First-principles data

compound  symmetry  case  functional  lowest ω_opt(Γ) (< 0 if imaginary) [cm^-1]
Rb2PdAsP  P21/m, #11  biaxial ε∥ = +2.4%, (001) plane  DFT (PBEsol)  36.19